## Ca6HfO8 in Fm-3m, #225
DFT-PBEsol results
volume: 14.2 Å³/atom